formula & symmetry & case & functional & remark & result \\
\hline
Al2O3 & C2/m & Pd migration by the interstitial mechanism, θ-phase, charge +2 & DFT (r2SCAN) & - & migration barrier (along [0 1 0]) 1.05 eV; upper bound on the migration barrier (within the (2 0 -1) plane) 2.37 eV; upper bound on the migration barrier (in all three dimensions) 2.56 eV \\
hexagonal molybdic anhydride (MoO$_{3}$) & P6$_{3}$/m, hexagonal & substitutional F impurity at the O site ($\mathrm{F_{O}}$), site multiplicity 6, Wyckoff letter h, frac. coords 0.01 0.28 0.25 & DD-RSH-CAM & further charges may be stable & transition level above valence band (+1/0) 3.42 eV; transition level below conduction band (+1/0) 2.61 eV \\
triclinic Ga$_{3}$AlO$_{6}$ & P-1, triclinic & O vacancy ($\mathrm{V_{O}}$), most favourable growth environment for this defect, position 2i, (x, y, z) = (0.23, 0.33, 0.39) & r2SCAN with HSE06 band edges & further charges may be stable & formation energy with Fermi level in mid gap 0.71 eV \\
orthorhombic perovskite barium zirconium trisulfide & - & - & r2SCAN+rVV10 & - & volume 24.9 Å³/atom \\
orthorhombic Au$_{4}$Ga (001) & Cmmm, orthorhombic & terminated by a half layer of Au over Au$_{2}$Ga & DFT (r2SCAN) & - & tensile surface stress averaged over directions 0.5 N/m \\
monoclinic FeNF$_{2}$ (40-1) & C2/m, monoclinic & terminated by F over Fe, from the bulk band edges & r2SCAN+U+rVV10 & - & ionization energy 5.95 eV \\
monoclinic hafnium(IV) oxide & - & vacancy–W complex ($\mathrm{V_{Hf}}$–$\mathrm{W_{Hf}}$) & hybrid DFT (HSE06) & the host may rearrange around W_Hf–v_Hf(0); W_Hf–v_Hf can rearrange into a lower defect & metastable transition level above valence band (0/-1) 1.38 eV; metastable transition level below conduction band (0/-1) 4.31 eV \\
orthorhombic Mg$_{2}$PdO$_{4}$ (110) & Cmmm, orthorhombic & terminated by a half layer of Mg over 2 O & DFT (r2SCAN) & - & surface energy 1.51 J/m2 \\
orthorhombic MgPtAl (101) & Pnma, orthorhombic & terminated by MgPt over Mg & DFT (r2SCAN) & - & surface energy 1.18 J/m2 \\
black dioptase (copper(II) metasilicate) & R-3, rhombohedral & vacancy-mediated Cu self-diffusion, ion charge: 2, path: the easiest & r2SCAN on a learned potential's paths & - & migration barrier 1.70 eV \\
Na5MnO4 & Pmn21 & (010) surface, ending in 2 Na over Na, from the bulk band edges & hybrid DFT (HSE06) & - & electron affinity 0.25 eV \\
B4 O7 Pb1 & Pmn2$_1$ & Nd-for-Pb substitution, growth conditions most conducive to defect formation & r2SCAN with HSE06 band edges & further charges may be stable & formation energy with Fermi level in mid gap -0.23 eV \\
monoclinic monopotassium oxalate (KHC$_{2}$O$_{4}$) & P2$_{1}$/c, monoclinic & (10-2) surface, terminated by K over HCO$_{3}$ & r2SCAN+rVV10 & - & filled surface states above valence top 0.15 eV; tensile surface stress averaged over directions -0.1 N/m \\
CeRu4P12 & Im-3 & (100) surface, ending in CeP4 over 4 P, from the bulk band edges & DFT (r2SCAN) & - & electron affinity 4.36 eV \\
wurtzite GaN & P63mc & Be on Ga's site next to P on N's site & DFT (r2SCAN) & Be_Ga–P_N(+5) can rearrange into a lower defect; Be_Ga–P_N(+5) has rearranged away from the named sites; Be_Ga–P_N(+5) may not be converged; Be_Ga–P_N can rearrange into a lower defect & transition level above valence band (+5/+1) -0.24 eV \\
orthorhombic CeNiSnH & Pnma, orthorhombic & vacancy-mediated H self-diffusion, path: the easiest & r2SCAN on a learned potential's paths & - & migration barrier 0.84 eV \\
orthorhombic disilicon dinitride oxide & - & migration of the Ti interstitial, +2 charge state, unpaired electrons: 2 & hybrid DFT (HSE06) & this method missed its lab check & migration barrier (along [0 0 1]) 0.87 eV \\
tetragonal Ca$_{2}$ZnN$_{2}$ (101) & I4/mmm, tetragonal & terminated by Ca over N, from the bulk band edges & DFT (r2SCAN) & - & electron affinity 1.05 eV \\
monoclinic YSnF$_{7}$ & P2$_{1}$/c, monoclinic & substitutional Sb impurity at the Sn site ($\mathrm{Sb_{Sn}}$) & hybrid DFT (HSE06) & - & transition level above valence band (+1/-1) 5.23 eV; transition level below conduction band (+1/-1) 2.44 eV \\
orthorhombic SrCaCoF$_{7}$ (010) & Pnma, orthorhombic & terminated by F over F and SrCaCoF$_{3}$, from the bulk band edges & hybrid DFT (HSE06) & - & electron affinity 5.53 eV \\
CaAl2Si2-type BaMg2As2 & P-3m1 & (0001) surface, ending in half a plane of Ba over As & r2SCAN+rVV10 & The ionisation energy lies outside the usual range, so it may be wrong & surface energy 1.00 J/m2 \\
sulvanite copper niobium sulfide & - & substitutional Mn impurity at the Nb site ($\mathrm{Mn_{Nb}}$) & r2SCAN with HSE06 band edges & - & emission width at 300 K (hole capture at charge -1) 0.23 eV \\
rhombohedral ZrNb$_{3}$C$_{4}$ (01-12) & R-3m, rhombohedral & terminated by a half layer of C over a half layer of Nb, a half layer of C and ZrNb & DFT (r2SCAN) & - & outer atoms move out from slab middle (C) -0.22 Å \\
tetragonal CoNi$_{8}$ (100) & I4/mmm, tetragonal & terminated by a half layer of CoNi$_{2}$ over 3 Ni & DFT (r2SCAN) & - & moment within spheres of topmost atoms (Co) 2.07 μB; moment within spheres of topmost atoms (Ni) 0.84 μB \\